Simulation summary

Formula, Symmetry, System, Theory, Remark, Result
bixbyite In₂O₃, #206, "hafnium–fluorine complex (Hf_In–Fᵢ), charge +1, spin 1/2, on the In site with 6 O at a mean 2.19 Å, about C1 symmetry, nucleus: In with 6 O at 2.09 to 2.23 Å, 2.13 Å from the atom with the most spin", PBEsol on HSE06 geometries, "a lower, rearranged state exists; the isotropic part lacks core polarization", isotropic ¹¹⁵In hyperfine coupling a -88.9 MHz; axial ¹¹⁵In hyperfine coupling b (A∥ = a + 2b) -1.97 MHz
Cu, Fm-3m, "in tension along [211], other stresses relaxed", PBEsol, not checked against measurements; in r2SCAN an instability sets in before the peak, engineering tensile strain at the peak stress 20 %
SnF4(001), -, "reaction Sn* + 4 F* + 3 Hdmae(g) → Sn vacancy + SnF(dmae)3(g) + 3 HF(g) (dmae = 2-dimethylaminoethoxide) at a top Sn atom (originally bonded to 6 F), 1.65 nm² cell", rev-vdW-DF2//r2SCAN+rVV10, r2SCAN+rVV10 missed its lab check on which materials etch, overall reaction energy per atom removed 2.63 eV
Al(CH3)2Cl adsorbed on Al-terminated RuAl(100) precovered with 13.0 F per nm², -, 1.07 nm² cell, r2SCAN+rVV10//rev-vdW-DF2, "the same calculation in rev-vdW-DF2 missed its lab check on clean surfaces; the surface itself rearranges; the layer rearranges into a higher form than its reference, and a lower one may exist; an adsorbed state may be short-lived", adsorption energy (negative if bound) -1.75 eV
a-GaZnO (Ga:Zn = 1:2), -, "O atom (bonded to 2 Ga and 1 Zn; 2.49 Å from the defect) at interstitial H (charge -1; as a hydroxyl; nearest metals Ga at 2.3 Å, Ga at 2.5 Å, Ga at 2.5 Å, Zn at 3.0 Å and Zn at 3.5 Å)", HSE06 on r2SCAN geometries, "such values missed their lab check; a learned potential made the glass; metals trap two of the electrons, and in HSE06 such forms are almost never as stable as charge +1", quadrupole coupling C_Q of ¹⁷O 6.26 MHz
In on the As site near the interface of HfO₂ on In-terminated InAs(001), -, "d = 8.2 Å from interface 1 on the InAs side, upper InAs (001) face with cation termination contacting HfO₂, 4×In coordination", TASK, one site in one model; one charge is only metastable; includes a wider rearrangement of the stack; its depth differs with its charge; the same calculation in HSE06 missed its lab check, transition level above valence band of InAs (+4/+3) -0.21 eV
amorphous In-Ga-Zn oxide (In:Ga:Zn = 5:1:3), -, "O atom (of a hydroxyl; neighbours Zn at 2.20 Å (which has 5 O), In at 2.25 Å (6 O), In at 2.32 Å (5 O), In at 2.46 Å (6 O); H at 0.975 Å; 0.98 Å from the defect) at interstitial H (charge +1; as a hydroxyl; nearest metals Zn at 2.6 Å, In at 2.6 Å, In at 2.7 Å, In at 2.7 Å and In at 2.8 Å)", LAK with a full core hole on r2SCAN geometries, such values missed their lab check; a learned potential made the glass, shift of the onset of the O K-edge absorption (relative to the same atom without the defect) 2.24 eV; shift of the centroid of the O K-edge absorption (relative to the same atom without the defect) 1.01 eV
Ir, #225, "[001] step on the (110) surface, non-reconstructed (210) vicinal slab, 1 ML step height, 4.1 Å terrace width", r2SCAN+rVV10 on rescaled PBEsol geometries, "rough, as it depends on the slab's thickness; such dipoles came out smaller than the few measured ones", step dipole moment per period (positive if it lowers the work function) -0.036 D
"H/Ru(0001) (1 ML, fcc hollow)", -, "N atom (in C12H33HfN4, which has no bond to the surface; bonded to H, 2 C and Hf) of reacted Hf(NEtMe)4 (turned into C12H33HfN4 (with H from the slab, with no bond to the surface)), surface coverage 0.63 nm⁻²", r2SCAN ΔSCF on r2SCAN+rVV10 geometries, not checked against measurements; other products may be lower; the hole is probably overscreened in this small cell, "core-level N 1s binding-energy shift (relative to N bonded to 2 C and Hf in gaseous Hf(NEtMe)4, after adding the adsorbate-free surface's work function) 2.78 eV; final-state (screening) part of the N 1s shift (relative to N bonded to 2 C and Hf in gaseous Hf(NEtMe)4, after adding the adsorbate-free surface's work function) -1.23 eV"
reconstructed clean β-Ga₂O₃(010), -, "recoil ejection of Ga from the surface, Ga atom 0.29 Å below the topmost atom, with 4 Ga-O bonds to the surface, 14.6 eV recoil along the outward surface normal, 1.37 nm² cell, 0 K, single trajectory", r2SCAN molecular dynamics, -, rise of the Ga (at 8.51 fs) 0.53 Å; rise of the Ga (at 18 fs) 1.06 Å; rise of the Ga (at 26.99 fs) 1.51 Å; rise of the Ga (at 38.98 fs) 2.04 Å; rise of the Ga (at 51.81 fs) 2.58 Å; rise of the Ga (at 63.22 fs) 3.03 Å
"θ-TaN(0001), with a full layer of NH in the places of the next N", -, "reaction N-H* + MoO2Cl2 → N-MoO2Cl* + HCl (first ligand exchange), 0.89 nm² supercell", rev-vdW-DF2//r2SCAN+rVV10, not checked against measurements; a structure isn't fully relaxed; its electronic state is in doubt, "adsorption energy before reaction (negative if bound) -0.68 eV; reaction energy (from the separated reactants to the adsorbed products, before desorption) -1.26 eV; desorption energy of the gaseous product 0.47 eV"
gaseous Ga(Me-amd), -, "name: (N,N'-dimethylacetamidinato)gallium", binary-encounter-Bethe (BEB) theory on G0W0 levels//ωB97X-D3(BJ), this method missed its lab check, peak total electron-impact ionization cross section 19.5 Å²
monoclinic ZrO₂, -, "lanthanum–tantalum complex (LaZr–TaZr), charge -1, spin 1/2, about C1 symmetry, nucleus: La with 7 O at 2.27 to 2.46 Å, part of the defect, 3.38 Å from the atom with the most spin", DD-PBE0 on HSE06 geometries, hardly checked against measurements for such a metal; the isotropic part lacks core polarization, isotropic ¹³⁹La hyperfine coupling a 0.47 MHz; axial ¹³⁹La hyperfine coupling b (A∥ = a + 2b) 0.59 MHz
N₂O on CH₂CHCH₂-precovered Mo(110) (2.7 CH₂CHCH₂/nm²), -, supercell area of 1.12 nm², r2SCAN+rVV10//rev-vdW-DF2, the same calculation in rev-vdW-DF2 missed its lab check on clean surfaces; an adsorbed state may be short-lived; it may split as it lands, adsorption energy (negative if bound) -3.45 eV
nitrogen-containing SiO₂ on the ±(0001) surfaces of 4H-SiC, -, O atom (bonded to 3 Si at 1.76 to 1.79 Å; 4.5 Å from the defect's centre; 5.4 Å into the amorphous SiO2 from the interface at the Si face (0001) of 4H-SiC) at an O vacancy (charge +2; 2.3 Å into the amorphous SiO2 from the interface at the C face (000-1) of 4H-SiC) in a stack, PBEsol ΔSCF on HSE06 geometries, atoms' shifts narrowly missed their lab check; one small model of the interface, final-state (screening) part of the O 1s shift (relative to the mean line inside the amorphous SiO2 without the defect) -0.35 eV
"GaN(10-10), with one F on each top Ga and one H on each top N", -, "N atom (in C8H25HfN4; bonded to 2 C and Hf; one of 3 alike) of reacted Hf(NMe2)4 (turned into C8H25HfN4 (with H from the slab, on F)), surface coverage 1.01 nm⁻²", HSE06 ΔSCF on r2SCAN+rVV10 geometries, "its lab check passed, but had no case like this; other products may be lower", "core-level N 1s binding energy (from the vacuum level of the adsorbate-free surface, calibrated to one measured line) 403.70 eV; core-level N 1s binding-energy shift (relative to the substrate's own line) -0.17 eV"
amorphous-phase InGaZnO₄, -, hydroxyl's O at interstitial H (charge -1; with two electrons trapped on metals), r2SCAN ΔSCF, a learned potential made the glass; some sites may ionize in a larger cell; some sites aren't minima in HSE06; most sites include a lasting rearrangement of the glass; most sites are probably less stable than at charge +1, scatter (1σ) of the core-level O 1s binding-energy shift (over 64 sites) 0.46 eV
AlCl adsorbed on Al/Cu-terminated θ-CuAl2(101), -, -, detailed balance with unit sticking on optB88-vdW//rev-vdW-DF2, the same calculation in rev-vdW-DF2 missed its lab check on binding energies, log10 of the desorption rate constant in s⁻¹ (200 °C) -2.8; log10 of the desorption rate constant in s⁻¹ (300 °C) 0.3; log10 of the desorption rate constant in s⁻¹ (400 °C) 2.5
short-circuited Mo(110)/ZrO₂(001)/Mo(110) capacitor with a polar Pca2_1 film, -, "8 cation planes thick, bcc Mo strained to fit the film, abrupt single-domain model, polarization counted from cubic fluorite, with 1/2 O removed for each outermost cation at its top interface", RPBE on r2SCAN+rVV10 geometries, "not checked against measurements; such voltages were far off in lab checks, mostly with the wrong sign", "built-in voltage (top electron barrier minus bottom, at zero displacement field) -0.19 V"
"wurtzite GaN alloyed with Zn and Ti at 8.33% and 8.33% of the cation sites, respectively", -, "film orientation (0001), +2% biaxial strain, single quasi-random Ga₄₀Zn₄Ti₄N₄₈ supercell, lowest unconstrained path located for switching 48 formula units", HSE06 on r2SCAN+rVV10 geometries, not checked against measurements, switching barrier 88.3 meV per formula unit
"an SnS-type monolayer of Pb2SeTe (Pb and Se above, Pb and Te below)", -, "in a form with the polar displacement along the diagonal, on its own relaxed lattice", r2SCAN+rVV10, not checked against measurements, energy relative to the polar form 2.12 meV per 4-atom cell
amorphous In-Ga-Zn oxide (In:Ga:Zn = 3:1:1), -, "In atom (with a share of the trapped electrons; neighbours O at 2.12, 2.19, 2.21, 2.27 and 2.34 Å; nearest metal In at 2.93 Å; 2.08 Å from the defect) at an O vacancy (charge 0; the missing O was bonded to 3 In and 1 Zn; nearest metals In at 2.0 Å, In at 2.1 Å, Zn at 2.5 Å, In at 2.7 Å and Zn at 2.9 Å)", HSE06 on r2SCAN geometries, "such values missed their lab check, which had only other elements; a learned potential made the glass; it may ionize in a larger cell", quadrupole coupling C_Q of ¹¹⁵In -154 MHz; field-gradient asymmetry η 0.11
"a-SiC:H (42 at.% H, Si₄₀C₄₄H₆₀)", -, "reaction Si-C + HCl → Si-Cl + H-C of one molecule with one Si-C bond, one 1.89 Å Si–C bond selected for low product energy, attacked Si with 4 C neighbours, leaving C with 1 H and 3 Si neighbours at 84°, 113° and 116° to the bond", r2SCAN on r2SCAN+rVV10 geometries, "barely checked against measurements; the glass is a bond-switching model; probably about 0.2 eV too low, to judge by coupled cluster on molecules", transition-state energy (relative to the free gas and the empty glass) 1.85 eV; activation barrier (from the molecule's lowest state beside the bond) 1.50 eV
RuSi, #221, "vacancy-mediated aluminum diffusion, substitutional on the Ru site, paired with V_Ru", r2SCAN, -, Bader charge of Al (in the lowest state) 2.16 e; magnetic moment of Al (in the lowest state) 0 μB; relaxation volume (in the lowest state) -2.2 Å³; shortest Al-Si distance (in the lowest state) 2.59 Å; shortest Al-Ru distance (in the lowest state) 2.83 Å